| Compound | Symmetry | System | Method | Remark | Formation enthalpy [eV] |
|---|---|---|---|---|---|
| Ni3IrSi4 | Pm | neutral iridium antisite on the nickel site (site 2 of 3), 32-atom simulation cell, with respect to the elemental phases | PET-OMat-S (machine-learned potential) | - | -0.43 |
| Na5ReO6 | C2/m | neutral Na vacancy (site 3 of 3), 36-atom cell, from the pure elements | SevenNet-0 (machine-learned potential) | - | 2.40 |
| WIr3O8 | Immm | neutral Ir vacancy (site 1 of 2), 24-atom cell, from the pure elements | TPSS | doubtful: it includes the strain energy of another functional's geometry | 1.53 |
| CuAgBr2 | P-4m2 | neutral Br vacancy, 32-atom cell, from the pure elements | PBE+D3(BJ) | doubtful: it includes the strain energy of another functional's geometry | 1.81 |
| Hf2SSe2Te | P3m1 | neutral interstitial hafnium, 24-atom simulation cell, with respect to the elemental phases | PBE+D3(BJ) | - | -1.12 |
| Nb2VN3 | P-6m2 | neutral missing vanadium atom, 24-atom simulation cell, with respect to the elemental phases | PET-OMat-S (machine-learned potential) | - | 3.84 |
| GaAl5N4As2 | P3m1 | neutral missing nitrogen atom (site 3 of 4), 36-atom simulation cell, with respect to the elemental phases | PET-OMat-S (machine-learned potential) | - | 2.34 |
| TiCuAl4 | I-4m2 | neutral nitrogen interstitial, 24-atom simulation cell, with respect to the elemental phases | GGA-PBEsol | doubtful: it includes the strain energy of another functional's geometry | -0.65 |
| wurtzite AlN | P63mc | neutral N vacancy, under +1% of biaxial strain in the (0001) plane, 36-atom cell, Al-rich | GGA-PBEsol | - | 3.08 |
| GaAlN2 | Cm | neutral interstitial aluminum, 36-atom simulation cell, with respect to the elemental phases | r2SCAN+D3(BJ)-ATM | doubtful: it includes the strain energy of another functional's geometry | 7.59 |
| GeC7 | P-43m | neutral Li interstitial, 64-atom cell, Ge-rich | MACE-MPA-0 (machine-learned potential) | - | 2.79 |
| VNbSe4 | P-6m2 | neutral Se vacancy (next to 3 V), 24-atom cell, from the pure elements | GGA-PBE | doubtful: it includes the strain energy of another functional's geometry | 1.57 |
| 6R-tantalum disulfide | R3m | neutral boron interstitial, 24-site supercell, μ_S at the S-rich limit | r²SCAN | doubtful: it includes the strain energy of another functional's geometry | 0.97 |
| wurtzite boron phosphide | - | neutral boron antisite on the phosphorus site, 36-site supercell, μ_P at the P-rich limit | rSCAN | doubtful: it includes the strain energy of another functional's geometry | 4.47 |
| W3MoS5Se3 | Cm | neutral missing sulfur atom (site 5 of 5), 24-atom simulation cell, with respect to the elemental phases | LDA | doubtful: it includes the strain energy of another functional's geometry | 3.60 |
| Mo2S3Se | P3m1 | neutral missing selenium atom, 24-atom simulation cell, with respect to the elemental phases | rVV10 | doubtful: it includes the strain energy of another functional's geometry | 2.03 |
| TaNb2N3 | P-6m2 | neutral missing tantalum atom, 24-atom simulation cell, with respect to the elemental phases | PET-MAD-S 1.6 (machine-learned potential) | - | 3.19 |
| Pt4GeSi | C2/m | neutral platinum antisite on the germanium site, 24-atom simulation cell, with respect to the elemental phases | PET-OMAD-S (machine-learned potential) | - | 2.53 |
| Ag5SnPbO6 | P312 | neutral missing oxygen atom, 26-atom simulation cell, with respect to the elemental phases | GGA-PBE | - | 1.64 |
| Sc2Ge2Te5 | P-3m1 | neutral Ge vacancy, 36-atom cell, from the pure elements | rev-vdW-DF2 | - | 0.24 |
| BaHg | Pm-3m | neutral Hg vacancy, 32-atom cell, Ba-rich | SevenNet-0 (machine-learned potential) | - | -0.12 |
| Cd3SSe2 | Cm | neutral missing cadmium atom (site 4 of 6), 36-atom simulation cell, with respect to the elemental phases | MACE-MPA-0 (machine-learned potential) | - | 2.18 |
| bismuth tellurochloride (BiTeCl) | P63mc | neutral lithium interstitial, -1% biaxial strain in the (0001) plane of the ordered structure, 24-atom supercell, referenced to the pure elements | PBEsol+D3(BJ) | doubtful: it includes the strain energy of another functional's geometry | -1.17 |
| GaAl2B3N6 | Cm | neutral gallium antisite on the boron site (site 1 of 3), 36-atom simulation cell, with respect to the elemental phases | SevenNet-0 (machine-learned potential) | doubtful: it includes the strain energy of another functional's geometry | 2.92 |